Computed values

Pb3SnO6 (R-3), at 6 GPa by PBEsol => lowest q = 0 optical phonon frequency ν_opt (minus sign if imaginary) 55.67 cm⁻¹
ordered Ta0.5Nb0.5Bi (Pmm2), -2% biaxial strain in the (010) plane by r2SCAN => lowest q = 0 optical phonon frequency ν_opt (minus sign if imaginary) 39.51 cm⁻¹
MnP-type palladium monosilicide, -3.6% biaxial strain in the (100) plane, other dimensions held by r2SCAN => lowest q = 0 optical phonon frequency ν_opt (minus sign if imaginary) 105.0 cm⁻¹
TiIrAl4 (Cmmm) by HSE06 => lowest q = 0 optical phonon frequency ν_opt (minus sign if imaginary) -52.43 cm⁻¹
AlNbO4 (I-4m2), started as I-4m2 by r2SCAN => lowest q = 0 optical phonon frequency ν_opt (minus sign if imaginary) 175.1 cm⁻¹, relative permittivity εr (electronic contribution, averaged over directions) 4.539, polarization-averaged long-wavelength refractive index 2.131, ne − no 0.009
HfNiZn2 (F-43m) by MACE-MPA-0 (machine-learned potential) => lowest q = 0 optical phonon frequency ν_opt (minus sign if imaginary) 123.8 cm⁻¹
Ga3AlSbAs3 (Amm2) by GFN1-xTB (tight binding) => lowest q = 0 optical phonon frequency ν_opt (minus sign if imaginary) 23.48 cm⁻¹
Be2GeSiP4 (I-4) by PET-OMat-S (machine-learned potential) => lowest q = 0 optical phonon frequency ν_opt (minus sign if imaginary) 161.4 cm⁻¹, mean κ_lat (T = 300 K) 69.17 W m-1 K-1, basal-plane (⊥ c) lattice thermal conductivity at T = 300 K 71.37 W m-1 K-1, lattice thermal conductivity in the c direction at 300 K 64.76 W m-1 K-1, isotopically pure lattice thermal conductivity κ_pure at 300 K, averaged over x, y and z 76.77 W m-1 K-1
Ni3In2Se2 shandite, at 16 GPa by r2SCAN => lowest q = 0 optical phonon frequency ν_opt (minus sign if imaginary) 98.49 cm⁻¹
MgSc2HfO6 (R-3) by HSE06 => lowest q = 0 optical phonon frequency ν_opt (minus sign if imaginary) 135.1 cm⁻¹
ZrSn3S6Se2 (R-3m) by PET-MAD-S 1.6 (machine-learned potential) => lowest q = 0 optical phonon frequency ν_opt (minus sign if imaginary) 53.77 cm⁻¹, mean κ_lat (T = 300 K) 4.450 W m-1 K-1, basal-plane (⊥ c) lattice thermal conductivity at T = 300 K 3.843 W m-1 K-1, lattice thermal conductivity in the c direction at 300 K 5.663 W m-1 K-1, isotopically pure lattice thermal conductivity κ_pure at 300 K, averaged over x, y and z 4.506 W m-1 K-1
ordered Rb0.75Na0.25I (Cmmm) by r2SCAN => lowest q = 0 optical phonon frequency ν_opt (minus sign if imaginary) 26.90 cm⁻¹, relative permittivity εr (electronic contribution, averaged over directions) 2.754, polarization-averaged long-wavelength refractive index 1.659
BeSe (P4/nmm), -0.5% uniaxial strain along [100] by LDA => lowest q = 0 optical phonon frequency ν_opt (minus sign if imaginary) 131.5 cm⁻¹
Sn2PbSi5 (P-42m), -2.25% uniaxial strain along [001] by PET-MAD-S 1.6 (machine-learned potential) => lowest q = 0 optical phonon frequency ν_opt (minus sign if imaginary) 56.91 cm⁻¹
LaAuSeTe (R-3m) by PBEsol => lowest q = 0 optical phonon frequency ν_opt (minus sign if imaginary) 27.36 cm⁻¹
Ba2CaSbBr2Cl (P4/mmm) by PBEsol => lowest q = 0 optical phonon frequency ν_opt (minus sign if imaginary) -56.01 cm⁻¹
Ni5AuSn6 (R-3), -1.5% biaxial strain in the (0001) plane by PBEsol => lowest q = 0 optical phonon frequency ν_opt (minus sign if imaginary) 66.76 cm⁻¹
Ag2CdSnSe4 (I-42m), +4.5% biaxial strain in the (110) plane by PBEsol => lowest q = 0 optical phonon frequency ν_opt (minus sign if imaginary) 32.28 cm⁻¹
HfTi2Zn3 (P4/mmm) by PET-OMat-S (machine-learned potential) => lowest q = 0 optical phonon frequency ν_opt (minus sign if imaginary) 96.66 cm⁻¹
Ca3AlO (Pm-3m) by r2SCAN => lowest q = 0 optical phonon frequency ν_opt (minus sign if imaginary) 149.3 cm⁻¹
In6AsP2Sb3 (C2/m) by PBEsol => lowest q = 0 optical phonon frequency ν_opt (minus sign if imaginary) 42.01 cm⁻¹
AgBS2 (C2/c), -3% biaxial strain in the (001) plane, other dimensions held by HSE06+D3 => lowest q = 0 optical phonon frequency ν_opt (minus sign if imaginary) 33.68 cm⁻¹
KHBr2 (R-3m), on the lattice of KHCl2 by PBEsol => lowest q = 0 optical phonon frequency ν_opt (minus sign if imaginary) 75.91 cm⁻¹, relative permittivity εr (electronic contribution, averaged over directions) 2.636, polarization-averaged long-wavelength refractive index 1.623, ne − no 0.281
Zn2GeSiSbP3 (P1), on the lattice of Zn2SnSiSbP3 by r2SCAN => lowest q = 0 optical phonon frequency ν_opt (minus sign if imaginary) 89.22 cm⁻¹